Simulation summary

HSEsol predicts that orthorhombic SbAl$_{2}$NAs$_{2}$ (No. 44) has a theoretical bandgap energy of 0.00 eV.
evGW0@PBEsol predicts that rhombohedral Cd$_{3}$BeSe$_{4}$ (No. 160) has a theoretical bandgap energy of 1.71 eV.
DFT (LDA) gives Cd3N2 (P-3m1) a theoretical bandgap energy of 0.00 eV.
PBEsol+SOC gives triclinic C$_{12}$H$_{11}$Cl$_{3}$CoN$_{6}$ (No. 2) (external pressure of 3 GPa) a theoretical bandgap energy of 0.82 eV.
HSE12s gives tetragonal FeRh$_{2}$Al$_{3}$ (No. 123) a theoretical bandgap energy of 0.00 eV.
TASK gives orthorhombic LiSbS$_{2}$ (No. 62) a theoretical bandgap energy of 2.46 eV.
MS-B86bl gives tetragonal Hf$_{5}$FeAg$_{4}$ (No. 123) a theoretical bandgap energy of 0.00 eV.
LDA+SOC predicts that Sc3Hf2ZrIr6 (Cmmm) has a theoretical bandgap energy of 0.00 eV.
r2SCAN+D3(BJ) gives RuO4 (C2/c) (-1.5% uniaxial strain along [100]) a theoretical bandgap energy of 2.55 eV.
LC-ωPBE predicts that monoclinic PbCd$_{3}$S$_{4}$ (No. 6) (+0.75% (001) biaxial strain) has a theoretical bandgap energy of 6.24 eV.
hybrid DFT (HSE06) gives orthorhombic RePt$_{3}$O$_{6}$ (No. 65) a theoretical bandgap energy of 0.00 eV.
HSE12s gives tetragonal Au$_{2}$InSn (No. 123) a theoretical bandgap energy of 0.00 eV.